First-principles data

Formula, Symmetry, System, lab value, Method, Remark, Result
CuGaSn2O6, R3, -, -, HSE, "doubtful: the average over energy may be far from the value at the Fermi level itself, and can even change the other way", N(E) within ~0.4 eV of EF 0.302 states/eV per atom
MnAl5, P6_322, -, -, PET-OMat-S (machine-learned potential), -, C44 65.05 GPa; Voigt-Reuss-Hill Poisson ratio ν_VRH 0.232; polycrystalline longitudinal sound velocity 7.107 km/s; aggregate shear-wave velocity VS 4.198 km/s; ΘD (elastic) 569.0 K
Ti2GeO6, C2/c, -, -, DFT-LDA, -, calculated band gap 3.66 eV
BaAu2GaSi, P4/nmm, "neutral missing barium atom, 30-atom supercell, referenced to the pure elements", -, HSE, doubtful: it includes the strain energy of another functional's geometry, formation energy 3.56 eV
CsRbZn2P2, P-3m1, -, -, DFT-LDA, doubtful: it includes the strain energy of another functional's geometry, E_f -0.43 eV per atom
HfMoSi, P-62m, -, -, GGA-PBEsol, -, bulk modulus K 196 GPa
CuGa3P2Se2, P-4m2, -, -, PET-OMAD-S (machine-learned potential), -, E_f -0.43 eV per atom
CaGe2P2, C2/m, -, -, rev-vdW-DF2, -, N(E) within ~0.4 eV of EF 0.106 states/eV per atom
TiCo2Ni3Al4, P4mm, "substitutional germanium impurity at the aluminum site (site 3 of 4), substitution level 1/16", -, r²SCAN, -, substitution energy 1.13 eV
Co3PtCu3(11-20) slab, R3m, 5.1-Å-thick slab, -, vdW-DF2, -, E_vac − EF 4.94 eV
SrNiCuSi(11-20) slab, R3m, 8.1-Å-thick slab, -, optPBE-vdW, doubtful: it includes the strain energy of another functional's geometry, γ_surf 1.13 J/m²
Hf2Sn2Ge4SO15, Cm, middle pair, -, r²SCAN, doubtful: it includes the strain energy of another functional's geometry, energy of the pair relative to the two isolated defects -0.342 eV
PtVMoSe6, Cm, -, -, rMS-RPBEl, -, N(E) within ~0.2 eV of EF 0.299 states/eV per atom
Ta4Se7S, Cm, -, -, MS-PBEl, doubtful: it includes the strain energy of another functional's geometry, E_f -0.72 eV per atom
Mg3SeTe2, Cc, -, -, HSE, doubtful, hole effective mass (harmonic mean over directions) 0.612 mₑ
Cd3HgS2Te2(11-20) slab, P3m1, 10.9-Å-thick slab, -, BEEF-vdW, doubtful: it includes the strain energy of another functional's geometry, γ_surf 0.16 J/m²
AgPb2ClBr4, C2/m, "substitutional bismuth impurity at the lead site, substitution level 1/6", -, SCAN+rVV10, doubtful: it includes the strain energy of another functional's geometry, substitution energy 2.23 eV
ZrPt6Sn, P4/mmm, "substitutional tungsten impurity at the zirconium site, substitution level 1/4", -, vdW-DF3-opt1, doubtful: it includes the strain energy of another functional's geometry, substitution energy 3.94 eV
Ga2S2Se, I4_1md, -, -, HSE, -, calculated band gap 3.51 eV
Nb2Rh(101) slab, I4/mcm, 10.0-Å-thick slab, -, HSE, -, calculated band gap 0.00 eV
Ti2Se, C2/m, "(001) surface, 9.1 Å film", -, r²SCAN+SOC, -, E_vac − EF 3.43 eV
BaPb3SeS3, I4/mmm, -, -, SevenNet-0 (machine-learned potential), -, volume per atom 29.6 Å³/atom
RhBiS, P213, -, "a = 6.138 Å (pyrite-type derivative, 298 K), density 9.88 g/cm³ (pyrite-type derivative, 298 K, X-ray density)", HSE, -, a 6.135 Å; mass per unit volume 9.892 g/cm³; average nearest-neighbor distance ⟨dNN⟩ 2.500 Å; mean interatomic distance between bismuth and its 4 nearest neighbouring atoms 2.649 Å
TiAuZn2, -, "slab cut parallel to the (110) plane, thickness ~9 Å, Ag replacing the outermost Zn atoms", -, HSE, -, magnetic moment 0.13 μ_B/atom
Ba2Au2Sn, Immm, -, -, r²SCAN, -, a 4.842 Å; unit-cell parameter b 6.563 Å; lattice constant c 9.601 Å; mass per unit volume 8.570 g/cm³; average nearest-neighbor distance ⟨dNN⟩ 3.115 Å; shortest interatomic distance d_min 2.885 Å
Ta3Nb5P8, Amm2, "neutral missing phosphorus atom (site 3 of 6), periodic cell with 32 atoms", -, r²SCAN, -, mean outward displacement of first-shell atoms from the defect site 0.022 Å; maximum change in position of a host atom 0.058 Å
LiCu3TiTe4, P-43m, "Bi substituting for Te, 1 in 16", -, r²SCAN, -, a 6.094 Å; ⟨d⟩ from the doped site to its 5 NNs 2.690 Å; volume change per atom 0.355 %
NaAlSn2O6, R3, -, -, r²SCAN, -, me* 0.31 mₑ
WSi3O8, Immm, -, -, PET-OMAD-S (machine-learned potential), -, bulk modulus K 276 GPa
barium metatitanate (BaTiO3), C2/c, "(001) slab, 11.9-Å-thick slab", -, HSE, -, γ_surf 0.58 J/m²
Hf4Zr2MnZn5, Cm, -, -, r²SCAN, -, mass per unit volume 10.09 g/cm³; average nearest-neighbor distance ⟨dNN⟩ 2.785 Å; a 15.31 Å; unit-cell parameter b 4.634 Å; lattice constant c 6.561 Å; conventional unit cell angle β 115.3 deg
CdZnSeTe, P1, "neutral Zn vacancy (site 2 of 4), 32-atom cell, from the pure elements", -, BEEF-vdW, doubtful: it includes the strain energy of another functional's geometry, formation energy 2.46 eV